Simulation summary

| crystal | space group | theory | result |
|---|---|---|---|
| Na7AgSi4O12 | P1 | r²SCAN | mass density 3.08 g/cc; energy above the convex hull of competing phases 9 meV per atom; atomization energy per atom 5.06 eV atom⁻¹ |
| thallium vanadium oxide Tl3VO4 | Imm2 | r²SCAN | mass density 7.68 g/cc; energy above the convex hull of competing phases 7 meV per atom; atomization energy per atom 4.45 eV atom⁻¹ |
| bismuth nickel oxide BiNi2O4 | Fd-3m | r²SCAN | mass density 7.76 g/cc; energy above the convex hull of competing phases 87 meV per atom; atomization energy per atom 4.38 eV atom⁻¹; electronic DOS g(E_F) 0.31 per eV per atom |
| intermetallic Ba2RhZn | P63/mmc | r²SCAN+rVV10 | mass density 5.25 g/cc; energy above the convex hull of competing phases -32 meV per atom; atomization energy per atom 3.31 eV atom⁻¹; electronic DOS g(E_F) 0.76 per eV per atom |
| barium titanium molybdenum nitride BaTi30Mo6N39 | P-31m | r²SCAN | mass density 5.70 g/cc; energy above the convex hull of competing phases 74 meV per atom; atomization energy per atom 6.38 eV atom⁻¹; electronic DOS g(E_F) 0.26 per eV per atom |
| strontium bismuth antimonide Sr5Bi2Sb2 | Cmce | r²SCAN+rVV10 | mass density 5.61 g/cc; energy above the convex hull of competing phases 8 meV per atom; atomization energy per atom 3.44 eV atom⁻¹ |
| LiAlGeTe4 | I-4 | r²SCAN | mass density 4.46 g/cc; energy above the convex hull of competing phases 18 meV per atom; atomization energy per atom 3.08 eV atom⁻¹ |
| potassium hafnium nitride KHf2N3 | I4/mmm | r²SCAN | mass density 7.93 g/cc; energy above the convex hull of competing phases 15 meV per atom; atomization energy per atom 6.29 eV atom⁻¹ |
| NaLuSc2In2Se6 | Cmcm | r²SCAN+rVV10 | mass density 5.48 g/cc; energy above the convex hull of competing phases 51 meV per atom; atomization energy per atom 4.50 eV atom⁻¹ |
| cerium thorium oxide CeTh7O16 | Fm-3m | r²SCAN | mass density 9.64 g/cc; energy above the convex hull of competing phases 4 meV per atom; atomization energy per atom 7.92 eV atom⁻¹ |
| intermetallic Ca2Rh2In | Immm | r²SCAN | mass density 6.08 g/cc; energy above the convex hull of competing phases -37 meV per atom; atomization energy per atom 4.06 eV atom⁻¹; electronic DOS g(E_F) 0.33 per eV per atom |
| Cs3VMo2(SO4)6 | P-1 | r²SCAN+U | mass density 3.61 g/cc; energy above the convex hull of competing phases 0 meV per atom |